We ran r²SCAN on Ga$_{11}$In$_{3}$ (Immm) and found that its interband contribution to ε$_{2}$ at 3 eV is 7.1 and its interband contribution to ε$_{2}$ at 5 eV is 1.5.